First-principles data

Ag3Al2O4 in R-3m
functional: r2SCAN meta-GGA
density: 7.15 g/cc
decomposition energy (negative if stable): 29 meV/atom
cohesive energy: 4.93 eV per atom
density of states at the Fermi level: 0.04 per eV per atom

Sr5Al2Sb6 in Pbam
functional: r2SCAN+rVV10
density: 4.80 g/cc
decomposition energy (negative if stable): -9 meV/atom
cohesive energy: 3.61 eV per atom
experiment: Sr5Al2Sb6 (orthorhombic, Pnma): density = 4.83 g/cm³ (X-ray density)

Mg2ZnBeTe4 in Pm
functional: r2SCAN+rVV10
density: 4.84 g/cc
decomposition energy (negative if stable): 121 meV/atom
cohesive energy: 3.03 eV per atom

Zr2TaCN2 in I4/mmm
functional: r2SCAN meta-GGA
density: 9.49 g/cc
decomposition energy (negative if stable): 48 meV/atom
cohesive energy: 7.55 eV per atom
density of states at the Fermi level: 0.28 per eV per atom